First-principles data

ordered Sn₀.₁₂₅Ge₀.₁₂₅Si₀.₇₅ in Cm was studied in r²SCAN+SOC, where its formation energy from the elements equals 0.08 eV/atom.
AuSiAs in R3m was studied in DFT-PBEsol, where its formation energy from the elements equals 0.00 eV/atom.
Within DFT-r2SCAN, In₃SbS₃ in Cm is found to have a formation energy from the elements of -0.54 eV/atom.
Pd₃HgO₆ in Cmmm was studied in r²SCAN+rVV10, where its formation energy from the elements equals -0.60 eV/atom.
Within DFT-PBEsol, ordered KAl₀.₅Ga₀.₅Te₂ in I4̄2m is found to have a formation energy from the elements of -0.71 eV/atom.
Within r²SCAN+rVV10, LaAlIn₂O₆ in R3̄ (remark: doubtful: it includes the strain energy of another functional's geometry) is found to have a formation energy from the elements of -2.66 eV/atom.
RbNa₂SbO₄ in I4̄2m was studied in DFT (LDA) (remark: doubtful: it includes the strain energy of another functional's geometry), where its formation energy from the elements equals -1.78 eV/atom.
Within r²SCAN+D3(BJ), InSiTe₃ in R3̄ is found to have a formation energy from the elements of -0.30 eV/atom.
Sc₂S in P3̄m1 was studied in rMS-RPBEl, where its formation energy from the elements equals -1.21 eV/atom.
Within r²SCAN+D3(BJ)-ATM, Ga2Se5 in I4/m is found to have a formation energy from the elements of -0.46 eV/atom.
Hf₂ZrZn₃Al₆ in C2/m was studied in DFT-r2SCAN, where its formation energy from the elements equals -0.46 eV/atom.
AlBiO₄ in Cmcm was studied in DFT-HSE06, where its formation energy from the elements equals -1.54 eV/atom.
In₂CO in P4̄m2 was studied in DFT-PBEsol, where its formation energy from the elements equals -0.17 eV/atom.
Sb₃GaP₄ in Pm was studied in DFT-r2SCAN, where its formation energy from the elements equals 0.13 eV/atom.
La2CuAg in R3m was studied in vdW-DF, where its formation energy from the elements equals -0.07 eV/atom.
BaZnOSe in P6₃mc was studied in MACE-MPA-0+D3(BJ) (machine-learned potential), where its formation energy from the elements equals -1.86 eV/atom.